Computed values

Crystal  Symmetry  Case  Method  Remark  Result
Cu2Au5 (010)  C2/c, #15  -  DFT (r2SCAN)  perhaps lowered by a distortion  surface energy per unit area 0.95 J m⁻²
Sr2ZrSnSi2O10  P-1  -  r2SCAN, of the electrons alone, at long wavelengths  -  optical refractive index 1.820; birefringence 0.057
B37N35 (110)  Cm, #8  -  DFT (r2SCAN)  may be polar  surface energy per unit area 4.94 J m⁻²
VPtB3 (010)  Cmcm, #63  -  DFT-PBEsol  -  surface energy per unit area 1.45 J m⁻²
Pb2Cu2S2F3  P4/nmm  -  DFT (r2SCAN)  -  crystal density 7.01 g/cc; signed distance to the hull of all other phases (positive above) 73 meV per atom; cohesive energy of the solid 3.81 eV atom⁻¹; D(EF) 0.46 per eV per atom
Na17CaMg18IrBi17  P4mm, #99  -  r2SCAN+rVV10  -  formation energy -0.48 eV atom⁻¹
CsGaO2 (001)  I-42d, #122  -  r2SCAN+rVV10  -  molecular adsorption energy of H2 with the functional used -0.15 eV
digallium pentatelluride  I4/m, #87  -  the study of doping limits (r2SCAN+rVV10, against HSE06's band edges)  -  p-type doping limit above the VBM 0.11 eV; n-type doping limit (E_CBM − EF) 0.29 eV
Ti3CrC4  R-3m, #166  -  DFT (r2SCAN)  -  magnetic moment per atom 0.00 Bohr magnetons per atom
Fe2Co9Ru  P-3m1  (20-21) surface  DFT (r2SCAN)  -  surface energy per unit area 2.47 J m⁻²
Zr19Te20  P63/mmc, #194  -  DFT (r2SCAN)  -  magnetic moment per atom 0.00 Bohr magnetons per atom
Bi3GeVMoO12  Fdd2  -  DFT (r2SCAN)  with spin-orbit coupling  signed distance to the hull of all other phases (positive above) 43 meV per atom
Ag8Ru8O27  R3m, #160  -  DFT (r2SCAN)  -  crystal density 6.77 g/cc; signed distance to the hull of all other phases (positive above) 28 meV per atom; cohesive energy of the solid 4.21 eV atom⁻¹; D(EF) 0.19 per eV per atom
tantalum oxyphosphate  Pnma, #62  -  DFT (r2SCAN)  -  magnetic moment per atom 0.00 Bohr magnetons per atom
Ti2AuN (150)  Cmcm, #63  -  DFT (r2SCAN)  -  vacuum work function 3.87 eV
Ba2SrNdRu2Ta2O12  P42/nnm  -  DFT (r2SCAN)  -  mean atomic volume 13.0 Å3/atom
SrZn4  I4/mmm, #139  -  DFT (r2SCAN)  -  crystal density 5.79 g/cc; signed distance to the hull of all other phases (positive above) 18 meV per atom; cohesive energy of the solid 1.78 eV atom⁻¹; D(EF) 0.48 per eV per atom
AgAl2Br8  C2/m, #12  -  r2SCAN+rVV10  -  crystal density 3.84 g/cc; signed distance to the hull of all other phases (positive above) 11 meV per atom; cohesive energy of the solid 3.03 eV atom⁻¹
Ca3LaCu3O6Cl2  I4mm, #107  -  r2SCAN+rVV10  -  surface energy weighted by Wulff facet area fractions 0.61 J m⁻²; fractional area of the dominant set of symmetry-equivalent faces on the Wulff polyhedron 62 %; flatness of the Wulff construction 3.41; elongation of the equilibrium morphology 1; sphericity Ψ of the equilibrium particle shape 0.73; formation energy of a 5 nm nanoparticle -2.231 eV atom⁻¹
Sr8CrNb15O48  P1, #1  -  DFT (r2SCAN)  -  formation energy -3.07 eV atom⁻¹
Ti5N6  P3, #143  -  DFT (r2SCAN)  -  modulus of rigidity (G) 164 GPa; Young's modulus of elasticity 400 GPa
Sc2GeN (20-21)  P63/mmc, #194  -  DFT (r2SCAN)  -  surface energy per unit area 1.40 J m⁻²
stannite Cu2ZnSiTe4  -  -  HSEsol  -  formation energy -0.29 eV atom⁻¹
Sr9In2As6Te3  Pmmn, #59  -  r2SCAN+rVV10  -  formation energy -1.40 eV atom⁻¹
K16Hg5Te8  P4/mmm, #123  -  DFT (r2SCAN)  -  calculated minimum direct band gap 1.18 eV
Ba3SrZr2Nb2O12  P-3, #147  -  DFT (r2SCAN)  -  bulk modulus 121 GPa
Sr2MgTaO5F  Cm, #8  -  DFT (r2SCAN)  -  formation energy -3.38 eV atom⁻¹
ditungsten carbide  P4/nmm, #129  -  vdW-DF-cx  -  magnetic moment per atom 0.00 Bohr magnetons per atom
Mg13GeTe7Se7  R3, #146  -  HSEsol  -  calculated SOC-corrected band gap 1.70 eV; crystal density 3.69 g/cc; signed distance to the hull of all other phases (positive above) 76 meV per atom
Tb6YTe8  Fm-3m, #225  -  r2SCAN+rVV10  -  formation energy -1.64 eV atom⁻¹
Sr3Ru4O16  P-4, #81  -  DFT (r2SCAN)  -  formation energy -1.55 eV atom⁻¹
CaSnN2  R-3m  -  the study of doping limits (r2SCAN+rVV10, against HSE06's band edges)  -  p-type doping limit above the VBM 0.85 eV; n-type doping limit (E_CBM − EF) 0.68 eV